Computed values

SiO2(101) (α-cristobalite, 4.9 single silanols/nm²), band of the O-H stretch of OH bonded to Ru and Si (one mode per cell) at the reacting site before the step O-Ru(C5H5)* + H2O → O-Ru(OH)* + CpH (earlier: RuCp2 binds at O-H and loses Cp as CpH), cell area 1.6 nm² by r2SCAN+rVV10 (remark: such values missed their lab check in r2SCAN+rVV10) => harmonic wavenumber 3787 cm^-1, anharmonic wavenumber ν̃_anh (Morse approximation) 3602 cm^-1, harmonic wavenumber with deuterium substituted for hydrogen 2756 cm^-1